We ran r2SCAN+rVV10 on Mo2NbO12TiY (space group #8) and found that its density is 4.55 g/cm³, its energy above competing phases is 69 meV/atom and its cohesive energy is 6.41 eV/atom.
We ran r2SCAN+rVV10 on Fe2ScSbS5 (space group P21/m) and found that its density is 3.57 g/cm³, its energy above competing phases is 79 meV/atom and its cohesive energy is 4.46 eV/atom.
When C3MoV2 (space group #194) is calculated with r2SCAN meta-GGA, the density is 6.82 g/cm³, the energy above competing phases is 40 meV/atom, the cohesive energy is 6.72 eV/atom and the states at Fermi level is 0.27 per eV per atom.
We ran DFT (PBEsol) on Ni4Pd13Sn3 (space group #123) and found that its density is 11.34 g/cm³, its energy above competing phases is 42 meV/atom and its states at Fermi level is 0.81 per eV per atom.
We ran r2SCAN meta-GGA on La2Er2Mg2InAl (space group Fmm2) and found that its density is 6.12 g/cm³, its energy above competing phases is 78 meV/atom and its states at Fermi level is 0.93 per eV per atom.
When Cr2InNb3 (space group #131) (no spin) is calculated with r2SCAN meta-GGA, the density is 8.39 g/cm³, the cohesive energy is 4.49 eV/atom and the states at Fermi level is 0.905 per eV per atom.
When Ag3AlGe2 (space group #51) is calculated with r2SCAN meta-GGA, the density is 7.30 g/cm³, the energy above competing phases is 47 meV/atom, the cohesive energy is 3.32 eV/atom and the states at Fermi level is 0.21 per eV per atom.
When MnNi4Be2Ga (space group P4/mmm) is calculated with r2SCAN meta-GGA, the density is 7.42 g/cm³, the energy above competing phases is 113 meV/atom, the cohesive energy is 4.35 eV/atom and the states at Fermi level is 0.36 per eV per atom.
We ran r2SCAN+rVV10 on CdZnSnSb2Te (space group P3m1) and found that its density is 5.69 g/cm³, its cohesive energy is 2.57 eV/atom and its states at Fermi level is 0.153 per eV per atom.
We ran r2SCAN meta-GGA on wurtzite CuH and found that its density is 6.81 g/cm³, its energy above competing phases is 116 meV/atom and its cohesive energy is 3.00 eV/atom. Experiment gives it a density of 6.39 g/cm³ (wurtzite).
We ran r2SCAN+U on CaF6Mn2 (space group #164) and found that its density is 4.01 g/cm³ and its energy above competing phases is 27 meV/atom.
We ran r2SCAN+rVV10 on Ge2SSe (space group #11) and found that its density is 4.82 g/cm³, its energy above competing phases is 46 meV/atom and its cohesive energy is 3.69 eV/atom.
We ran r2SCAN+U on LiNi3O4 (space group #80) and found that its density is 5.82 g/cm³ and its energy above competing phases is 24 meV/atom.
When Al2AsMgSbSe4 (space group #156) is calculated with vdW-DF3-opt2, the density is 4.26 g/cm³ and the energy above competing phases is 40 meV/atom.
When CaFeNiO6Sm (space group #2) is calculated with r2SCAN+U, the density is 6.13 g/cm³, the energy above competing phases is 5 meV/atom and the states at Fermi level is 0.12 per eV per atom.
When FeOs2Al2 (space group I4/mmm) is calculated with r2SCAN meta-GGA, the density is 11.98 g/cm³, the energy above competing phases is 77 meV/atom, the cohesive energy is 5.92 eV/atom and the states at Fermi level is 0.19 per eV per atom.